Calculated properties

[r2SCAN] yttrium oxide fluoride (Fddd): principal component of the electric field gradient at the fluorine site = 3.08 ×10²¹ V/m², asymmetry parameter of the electric field gradient at F = 0.44
[r2SCAN] intermetallic CaCuAl (P-62m): principal component of the electric field gradient at the calcium site = 1.17 ×10²¹ V/m², asymmetry parameter of the electric field gradient at Ca = 0.44, unsigned quadrupole coupling constant (QCC) of Ca = 1.15 MHz, highest ν_NQR(Ca) = 0.242 MHz, principal component of the electric field gradient at the aluminum site = -0.27 ×10²¹ V/m², asymmetry parameter of the electric field gradient at Al = 0.35